1. Ba₂OTe (space group R-3m): SevenNet-0 (machine-learned potential) minimum optical phonon frequency ω_min at the Γ point (imaginary modes negative) -73.83 1/cm
2. CdZn₃Se₄ (space group R3m): TPSS (remark: doubtful: it includes the strain energy of another functional's geometry) E_f -0.64 eV atom⁻¹
3. Mn₂SeTe (space group P-6m2): DFT-PBE (remark: doubtful) E_f -0.24 eV atom⁻¹
4. HfTa₂C₃ (space group I4/mmm), [100] axis strained uniaxially by +1.6%: MACE-MPA-0 (machine-learned potential) energy relative to the unstrained structure 4.923 meV per atom, uniaxial tensile stress (negative in compression) 8.502 GPa
5. MnAuCoNi₅ (space group Pmmm): DFT-r2SCAN electronic DOS in a window of about ±0.2 eV centered on the Fermi energy 0.759 states/eV per atom, electron spin polarization in an energy window around E_F -60.96 %, highest spin moment of any atom 3.556 μB
6. NiCu (space group I4₁/amd), (001)-plane biaxial strain: +2.25%, cell clamped out of plane: EAM (force field) energy relative to the unstrained structure 11.36 meV per atom, direction-averaged in-plane stress σ_ip (positive for tension) 6.536 GPa
7. Zr₄AgCu (space group C2/m), (010)-plane biaxial strain: +0.75%: DFT-r2SCAN calculated bandgap energy 0.00 eV
8. MgZn2S2Se (space group P3m1): DFT-PBE Debye temperature from elastic wave velocities 312.1 K
9. LiGaO2 (space group Pna21), -1% biaxial strain in the (010) plane: DFT-PBE conduction-band effective mass 0.40 mₑ
10. MoSeTe, sheet: RPBE (remark: doubtful) E_vac − E_CBM 3.48 eV
11. rocksalt HfC (space group Fm-3m), (001)-plane biaxial strain: -0.5%: DFT-PBE (remark: without LO-TO splitting) top zone-centre optical mode 441 1/cm
12. SnSiO₄ (space group P2₁), [100] axis strained uniaxially by +1.2%: rigid-ion Morse (force field) (remark: doubtful: it relaxed to a cell whose proportions differ from the given one's by over 8%) energy relative to the unstrained structure 0.271 meV per atom, uniaxial tensile stress (negative in compression) 0.454 GPa
13. MgCd2ZnTe4 (space group P3m1): SevenNet-l3i5 (machine-learned potential) (remark: without LO-TO splitting) top zone-centre optical mode 232 1/cm
14. SnCSi₂O₈ (space group C2): SevenNet-l3i5 (machine-learned potential) cell volume per atom 12.8 A^3/atom
15. Zr₂TaNb₂N₅ (space group R3m): PET-MAD-S 1.6 (machine-learned potential) (remark: without LO-TO splitting) top zone-centre optical mode 568 1/cm
16. Si2N2O (space group Cmc21), +1% uniaxial strain along [100]: DFT-PBEsol calculated direct band gap 4.755 eV
17. In₃AlN₄ (space group P3m1): LAK directional harmonic mean hole mass ⟨1/m_h*⟩⁻¹ 0.308 mₑ
18. Na₄Br₃Cl (space group Pm-3m), at p = 0.5 GPa: rev-vdW-DF2 directional harmonic mean hole mass ⟨1/m_h*⟩⁻¹ 1.008 mₑ
19. MnFePdNi₅ (space group Immm): MACE-MPA-0 (machine-learned potential) cell volume per atom 12.0 A^3/atom
20. AuBe (space group Pm-3m): DFT-r2SCAN electronic DOS in a window of about ±0.2 eV centered on the Fermi energy 0.221 states/eV per atom, average Fermi velocity 14.07 10⁵ m/s, relative energy E_rel (reference: P213 structure) 34.83 meV per atom
21. GaAlB₂N₄ (space group Cm), (100)-plane biaxial strain: -1%: r²SCAN+D3(BJ) conduction-band effective mass 0.86 mₑ
22. Nb₂O₅ (space group Pmmn), (010)-plane biaxial strain: -3%: DFT-PBEsol energy relative to the unstrained structure 23.25 meV per atom, direction-averaged in-plane stress σ_ip (positive for tension) -9.203 GPa
23. ZrTiPd₂Si₄ (space group Pm): DFT (LDA) (remark: doubtful: it includes the strain energy of another functional's geometry) E_f -0.58 eV atom⁻¹
24. CaAl2Si2 (space group P-3m1), on the lattice of SrAl2Si2: SCAN electronic DOS in a window of about ±0.2 eV centered on the Fermi energy 0.067 states/eV per atom
25. CuZnTlSb₂ (space group Pmmm): DFT-PBE calculated density 7.401 g/cm3, mean nearest-neighbor separation 2.776 Å, unit-cell parameter a 3.344 Å, lattice parameter b 3.661 Å, c-axis lattice parameter 10.57 Å, average distance from the Tl site to its 4 nearest neighbors 3.413 Å
26. La₂FeTiO₆ (space group Fm-3m): DFT-r2SCAN cell volume per atom 12.1 A^3/atom
27. Pb₄SSeTe₂ (space group C2/m): PET-OMat-S (machine-learned potential) bulk modulus B_0 43 GPa
28. NaYAsBr (space group R3m), (0001)-plane biaxial strain: +2%: DFT-PBE calculated direct band gap 2.273 eV
29. TaMoN₂ (space group P-6), [11-20] axis strained uniaxially by +1%: DFT-PBEsol cell volume per atom 11.0 A^3/atom
30. InGaAs₂ (space group Pmn2₁): MACE-MPA-0 (machine-learned potential) cell volume per atom 26.7 A^3/atom
31. B3NPAs (space group P3m1): PET-OMAD-S (machine-learned potential) cell volume per atom 10.4 A^3/atom
32. AgCrHfS₄ (space group P2/m), [100] axis strained uniaxially by +1.6%: DFT-PBEsol unit-cell parameter a 6.102 Å, lattice parameter b 3.528 Å, c-axis lattice parameter 6.311 Å, calculated density 5.704 g/cm3, mean nearest-neighbor separation 2.462 Å, shortest center-to-vertex distance in the Hf coordination polyhedron 2.511 Å